Compound, Symmetry, System, Method, Remark, Result
Mo1 S1 Te1, P-3m1, "two-dimensional structure, 1 layer", optB88-vdW, doubtful: it includes the strain energy of another functional's geometry, enthalpy of formation -0.44 eV per atom
Cd1 Hg1 Se1 Te1, P3m1, "(11-20) facet, 6.8 Å film", r2SCAN, -, mean distance to the closest neighbouring atom 2.657 Å; vertical distance between the film's topmost and bottommost nuclei 5.002 Å; shortest interatomic distance d_min 2.587 Å